Task: estimate the r²SCAN result for Cr replacing Pt (Cr(Pt)) in cubic PtCu3 (space group Pm-3m) (substitution level 1/8).
Answer: lattice parameter along the a axis 3.684 angstrom, average bond length at the dopant site (12 nearest neighbors) 2.602 angstrom and relative change in mean atomic volume 0.023 %

Task: estimate the r2SCAN+D4 result for the (100) surface of Mg2CuInS4 (space group I-42m) (8.4 Å film).
Answer: calculated smallest direct gap 1.567 eV

Q: What does HSE give for tetragonal Mg3AuAg2 (space group P4/mmm)?
A: The calculated E_gap is 0.00 eV.

Task: estimate the HSE result for monoclinic NaLi3H4Se4 (space group P2).
Answer: electron effective mass m* 0.39 mₑ

Task: estimate the r²SCAN result for triclinic Sr2Ni3Pd3Sn (space group P1).
Answer: ΔEf -0.28 eV per atom

Q: What does HSEsol give for orthorhombic TaV3Pt4 (space group Fmm2)?
A: The volume is 14.2 Å^3/atom.

Task: estimate the optB88-vdW result for Pb replacing Hf (Pb(Hf)) in trigonal Hf6CN (space group P-31c) (substitution level 1/24).
Answer: DOS within ~0.4 eV of EF 0.654 states/eV per atom

Task: estimate the HSE result for a neutral missing S atom (v(S)) (site 4 of 8) in trigonal NbW2SnS8 (space group P3m1) (supercell of 36 atoms).
Answer: DOS within ~0.4 eV of EF 0.081 states/eV per atom

Task: estimate the BLYP result for S replacing N (S(N)) (site 2 of 3) in wurtzite-derived Zn3MoN4 (substitution level 1/16).
Answer: cell spin magnetic moment 1 μB and maximum site-projected spin moment 0.582 μB

Task: estimate the GGA-PBEsol result for the (101) surface of Ta5Rh4Pd (space group P4/mmm) (11.2 Å film).
Answer: DOS within ~0.2 eV of EF 0.838 states/eV per atom

Task: estimate the HSE result for hexagonal TiCrP (space group P-62m).
Answer: DOS within ~0.4 eV of EF 0.386 states/eV per atom

Task: estimate the r2SCAN+rVV10 result for a neutral missing Al atom (v(Al)) (site 1 of 2) in monoclinic ZnAl4GeN6 (space group Cm) (supercell size: 36 atoms, reference: pure elements) (remark: doubtful: it includes the strain energy of another functional's geometry).
Answer: energy of formation 9.23 eV